PW6B95-D3(BJ)//ωB97X-D3(BJ) run on WBr5 + BH3 → WHBr4 + BH2Br (gas-phase ligand exchange) (remark: not checked against measurements; strong spin-orbit coupling is left out) finished: Δ_rH(298 K) = -8.2 kJ mol⁻¹
r2SCAN run on low-density amorphous InGaZnO4 (5.53 g/cm³), Zn atom (bonded to 4 O; 3.84 Å from the defect) at an O vacancy holding one H (charge +1; as H on metal; the missing O was bonded to 2 In and 1 Ga; nearest metals In at 2.1 Å, In at 2.2 Å, Ga at 2.9 Å, Zn at 3.8 Å and Zn at 4.1 Å) (remark: such values missed their lab check; a learned potential made the glass) finished: C_Q (e²qQ/h) of ⁶⁷Zn = -8.5 MHz, quadrupolar asymmetry parameter η_Q = 0.56
PBEsol on r2SCAN+rVV10 geometries run on vacuum-separated ZrO2 (100) slab containing 6 cation planes and constructed from the non-centrosymmetric orthorhombic structure (space group Pca2_1), polar axis c, 1×2 cell, bare, doped with 1 La for Zr and 1 interstitial H per 51 Å² cell, dopants in the outermost cation layer (remark: not checked against measurements; the doped film is only metastable) finished: E_sol (from H2O and hexagonal La2O3, releasing m-ZrO2) = -1.770 eV per La, change in E_vac(dopant side) − E_vac(far side) due to doping = -0.86 eV
PBEsol (partly with r2SCAN force constants) + T-matrix and Boltzmann transport run on wurtzite GaN (P63mc), Na on Ga's site, charge -2, no free-carrier scattering, averaged over directions (remark: the same calculation in r2SCAN missed its lab check on dopants that give free carriers; the defect's scattering is probably a little low) finished: lattice heat conductivity for 1 × 10¹⁷ defects per cubic centimetre at 300 K = 224 W/(m·K), lattice thermal conductivity (LTC) with 1 × 10^18 defects/cm^3 at T = 300 K = 222 W/(m·K), phonon contribution to the thermal conductivity at 300 K with 1 × 10¹⁹ defects per cm³ = 204 W/(m·K), κ_ph (T = 300 K, N_def = 1 × 10²⁰ cm⁻³) = 127 W/(m·K), lattice thermal conductivity at 300 K for a defect concentration of 1 × 10²¹ cm⁻³ = 44.1 W/(m·K)
DD-r2SCAN run on hafnon (hafnium silicate), vacant Si site (Va_Si), in its lowest form at each charge (remark: the same atoms are lower as another defect; not checked against measurements) finished: trap level E_t − E_v (0/1−) = 3.01 eV, pressure coefficient of the energy separation from the VBM up to the (0/-1) level = -2 meV/GPa, d[E_C − ε(0/-1)]/dP = 26 meV/GPa
ωB97M-V//ωB97X-D3(BJ) run on gas-phase dissociation W(tBu)F5⁻ → W(tBu)F4 + F⁻ (remark: not checked against measurements) finished: dissociation energy (T = 0 K) = 3.71 eV
scalar-relativistic PBE0 run on single gas-phase pair of neutral H and Pd atoms, lowest electronic state found, relative to the separate atoms (remark: not checked against measurements) finished: interaction energy at a separation of 0.25 Å = 602.8 eV, interaction energy at a separation of 0.3 Å = 412.8 eV, interaction energy at a separation of 0.35 Å = 288.9 eV, interaction energy at a separation of 0.4 Å = 204.4 eV, interaction energy at a separation of 0.45 Å = 145.9 eV, interaction energy at a separation of 0.5 Å = 105.0 eV
r2SCAN + a Boltzmann size-effect model run on FeB-type hafnium monosilicide, averaged over orientations, single crystal with fully diffuse surfaces (remark: not checked against measurements; its bulk resistivity comes from a calculation that missed its lab check) finished: resistivity of a 5 nm wide square wire at 295 K = 79.2 uOhm cm, resistivity of a 10 nm wide square wire at 295 K = 48.6 uOhm cm, resistivity of a 20 nm wide square wire at 295 K = 32.9 uOhm cm, resistivity of a 50 nm wide square wire at 295 K = 23.5 uOhm cm
r2SCAN run on non-crystalline Ga-Zn oxide of metal composition Ga:Zn = 1:2, O atom (bonded to 1 Ga and 2 Zn; 3.15 Å from the defect) at an O vacancy (charge 0; the missing O was bonded to 1 Ga and 2 Zn; nearest metals Zn at 1.4 Å, Ga at 1.5 Å, Zn at 2.2 Å, Ga at 3.2 Å and Ga at 3.5 Å) (remark: not checked against measurements; a learned potential made the glass; with the core hole its sign may differ) finished: O 1s BE shift (initial state only) vs. mean O BE of the defect-free film = 0.00 eV, initial-state contribution to the O 1s binding energy shift, referenced to the same atom with no defect present = 0.09 eV
DD-RSH-CAM run on monoclinic ZrO2 (P21/c), Re on Zr's site (remark: spin-orbit coupling matters here, and is left out; less sure for a partly filled d or f shell) finished: trap level E_t − E_v (0/1−) = 5.34 eV, trap depth E_c − E_t (0/1−) = 0.95 eV
r2SCAN + Boltzmann transport with a constant mean free path run on CuGe6La2 (Amm2), r2SCAN structure, axes b < a < c (remark: this method missed its lab check; so anisotropic that a polycrystal's value can lie far from the mean) finished: 1/(e·abs(mean R_H)) at 295 K = 0.610 ×10²² cm⁻³, Hall mobility μ_H at 295 K per nanometer of mean free path = 4.00 cm2/V·s
DD-RSH-CAM run on cristobalite-like germanium diselenide (I-42d), La-for-Ge substitution (La_Ge) (remark: less sure for a partly filled d or f shell; a charge may not be stable; this method missed its lab check) finished: trap level E_t − E_v (1+/0) = 0.93 eV, trap depth E_c − E_t (1+/0) = 1.94 eV, trap level E_t − E_v (0/1−) = 1.02 eV, trap depth E_c − E_t (0/1−) = 1.85 eV
r2SCAN run on non-crystalline In-Zn oxide of metal composition In:Zn = 1:1, O atom (bonded to 3 In and 1 Zn; 2.91 Å from the defect) at an O vacancy holding one H (charge +1; as H on metal; the missing O was bonded to 4 In; nearest metals In at 2.1 Å, In at 2.1 Å, In at 2.4 Å, In at 2.5 Å and In at 3.6 Å) (remark: such values missed their lab check; a learned potential made the glass) finished: ¹⁷O quadrupole coupling constant (C_Q) = 1.26 MHz, quadrupolar asymmetry parameter η_Q = 0.27
PBEsol + dilute-defect thermodynamics run on Al3Pt2 (P-3m1), 0.2 at.% excess Pt (remark: the same calculation in r2SCAN missed its lab check on diffusion in compounds) finished: E_a,eff for V_Al-mediated diffusion along [001] at 300 °C (formation + migration) = 2.18 eV, effective diffusion activation energy, interstitial Al, c direction, 300 °C, including formation and migration contributions = 2.62 eV
r2SCAN run on HfO2 in the polar orthorhombic Pca2_1 phase, (001) film at 0% biaxial strain, uniform polarization reversal with the polar and spacer layers swapping roles (remark: not checked against measurements) finished: polarization switching barrier = 87.1 meV per formula unit, spontaneous polarization P_s (half the switched charge along c) = 52.1 μC/cm2
PBEsol ΔSCF on r2SCAN geometries run on germanium (Ge), As–As complex (As_Ge–As_Ge), at the measured lattice, charge 0, atom: As with 3 Ge at 2.42 Å, part of the defect (remark: such values missed their lab check; one k-point can split like atoms by about 0.3 eV; less sure, as charge may have moved towards the hole) finished: As 3d core-level shift with respect to As_Ge in the +1 charge state = -1.07 eV
r2SCAN ΔSCF on r2SCAN+rVV10 geometries run on clean NiAl(110) surface, Si atom (bonded to 2 H, and to 2 Ni of the surface) of intact adsorbed SiH2I2, coverage 1.08 per nm² (remark: not checked against measurements; partly dissociated, with a bond stretched by over 18%) finished: Si 2p3/2 core-level shift (CLS) referenced to Si with 2 H and 2 I neighbors in the free SiH2I2 molecule, with the adsorbate-free substrate's work function added = -3.03 eV, ΔE_initial(Si 2p3/2) relative to Si bonded to 2 H and 2 I in SiH2I2(g), after adding the work function Φ of the adsorbate-free surface = -0.31 eV, final-state (screening) part of the Si 2p3/2 shift (relative to Si bonded to 2 H and 2 I in gaseous SiH2I2, after adding the adsorbate-free surface's work function) = -2.72 eV
transition-state theory on HSE06-D3(BJ)//r2SCAN+rVV10 run on H-covered Si(001)-(2×1) with rebonded SB step edges, apart from the reacting sites, reaction SiCl4(g) → SiCl3* + Cl* (dissociative adsorption) at the two atoms of the upper terrace's last dimer (bare Si and bare Si), 4.73 nm² cell (remark: r2SCAN+rVV10 missed its lab check on barriers; a barrierless path may exist) finished: log10(k/s⁻¹) from the adsorbed state at 800 °C = 10.3, log10(k/s⁻¹) from the adsorbed state at 1000 °C = 10.6
optB88-vdW//r2SCAN+rVV10 run on bare molybdenum(110), reaction Hf(NMe2)4 → C8H23HfN4* + H* (by C-H scission; Hf(NMe2)4 = tetrakis(dimethylamido)hafnium) at a full inhibitor layer of acetic acid (bound by AcOH → C2H3O* + O* + ½ H2; 3.9 per nm²), less one molecule per cell,, 1.54 nm² cell (remark: not checked against measurements; an unconfirmed saddle) finished: apparent activation energy relative to the separated reactants = -1.28 eV, E_a from the adsorbed state = 0.38 eV, shift of the transition-state energy by the inhibitor, inhibited less uninhibited surface, each at its best site = 1.49 eV
ωB97M-V//ωB97X-D3(BJ) run on the gas-phase ion-pair formation e⁻ + W(NtBu)(NMe2) → W(NMe2)⁻ + NtBu⁺ (rearranged) + e⁻ (remark: not checked against measurements; a ground state's spin is unsure) finished: thermodynamic energy threshold E_thr at 0 K = 10.70 eV
r2SCAN+rVV10 run on adsorbed NF3 on amorphous Al2O3 at an OH coverage of 7.2 groups per nm², coverage 0.90 per nm², intact (remark: one small patch, and a learned potential made the glass; the surface is metastable, as it has a lower form) finished: shortest N-Al bond length between adsorbate and surface = 2.42 Å, largest adsorption-induced change in F-N bond length = -0.019 Å
r2SCAN run on 4H-SiC (P63mc) with N on 6.25% of the C sites (3.0×10²¹ cm⁻³), periodic array of neutral dopants, site beside 4 Si (quasi-cubic), at the undoped r2SCAN lattice, site symmetry 3m, no spin-orbit coupling (remark: not checked against measurements; another form is close in energy, and other methods may prefer it) finished: doping-induced valence band edge shift (aligned at the host cores) = -0.083 eV, Bloch spectral weight of the VB edge = 92 %, fraction of the valence band edge state on nitrogen = 0.9 %
B2GP-PLYP-D3(BJ)//ωB97X-D3(BJ) run on gaseous MoO2, name: molybdenum dioxide (remark: this method's mean absolute error is over its lab check's limit; spin-contaminated) finished: adiabatic ionisation potential (AIP) = 8.60 eV
scalar-relativistic r2SCAN run on an isolated pair of neutral Zn and Hg atoms, lowest electronic state found, spin-unrestricted finished: difference between the numbers of majority- and minority-spin electrons at 1.4 Å = 0.00, difference between the numbers of majority- and minority-spin electrons at 1.5 Å = 0.00, difference between the numbers of majority- and minority-spin electrons at 1.6 Å = 0.00, difference between the numbers of majority- and minority-spin electrons at 1.8 Å = 0.00, difference between the numbers of majority- and minority-spin electrons at 2 Å = 0.00, difference between the numbers of majority- and minority-spin electrons at 2.2 Å = 0.00